DFT results

ZrAu3S4 in P-43m was studied in GGA-PBEsol, where its formation energy equals -0.42 eV per atom.

Within MACE-MPA-0 (machine-learned potential), trigonal PdNi2 in P-3m1 (remark: without LO-TO splitting) is found to have a highest zone-center phonon frequency of 257 cm⁻¹.

Within PBE0, InGa3Al2As2Sb4 in P1 (P1 order with 43% unlike pairs) (remark: doubtful: it includes the strain energy of another functional's geometry) is found to have an energy relative to the P1 order with 50% unlike pairs of 7.242 meV/atom.

Within GGA-PBEsol, orthorhombic Fe5Pt4Pd in Pmmm (at 8 GPa) is found to have a lattice constant a of 2.653 Å, a lattice constant b of 3.672 Å, a lattice constant c of 13.27 Å, a density of 14.97 g/cm³, a mean distance to the nearest neighbour of 2.623 Å and a shortest distance from Fe to its first shell of neighbours of 2.616 Å.

Pt3ZrTeSe7 in P3m1 (-1.5% uniaxial strain along [11-20]) was studied in rev-vdW-DF2, where its density of states within about 0.4 eV of the Fermi level equals 0.313 states/eV per atom, its energy relative to the unstrained cell equals 1.728 meV/atom and its uniaxial stress, positive in tension equals -1.633 GPa.

Ge2Sn9C5 in R3m was studied in GGA-PBEsol, where its density of states within about 0.4 eV of the Fermi level equals 0.370 states/eV per atom.

cubic TaW2 in Fd-3m was studied in GGA-PBEsol, where its Poisson's ratio (Hill average) equals 0.355, its longitudinal speed of sound in a polycrystal equals 4.675 km/s, its transverse speed of sound in a polycrystal equals 2.218 km/s and its elastic Debye temperature equals 288.8 K.

monoclinic RnF3 in P21/c was studied in rVV10 (remark: doubtful), where its hole mass (harmonic mean over directions) equals 4.612 m_e.

Within r2SCAN+rVV10, monoclinic Ag2InNiF8 in P2/m is found to have a net magnetic moment of 0.08 μB per atom.

monoclinic Mo2Cr3C2 in C2/m (-1.2% uniaxial strain along [100]) was studied in SevenNet-l3i5 (machine-learned potential), where its energy relative to the unstrained cell equals 1.227 meV/atom and its uniaxial stress, positive in tension equals -3.148 GPa.

tetragonal Li2BaAsP in I4mm was studied in SCAN+rVV10, where its volume equals 20.7 Å³ per atom.

tetragonal HfAu4 in I4/mmm was studied in r²SCAN, where its volume equals 18.2 Å³ per atom.

Within r2SCAN-L, trigonal TaHf2S4Se2 in P3m1 (remark: doubtful: it includes the strain energy of another functional's geometry) is found to have a formation energy of -1.31 eV per atom.

Within GGA-PBEsol, orthorhombic CuGe2SSe2 in Imm2 is found to have a formation energy of -0.21 eV per atom.

trigonal Lu3Cu3SeS5 in P31m (+1.5% shear strain between [1-100] and [11-20]) was studied in GGA-PBEsol, where its hole mass (harmonic mean over directions) equals 0.388 m_e, its energy relative to the unstrained cell equals 0.620 meV/atom and its shear stress equals 0.690 GPa.

cubic BaTlO3 in Pm-3m was studied in AM05, where its density of states within about 0.2 eV of the Fermi level equals 0.458 states/eV per atom.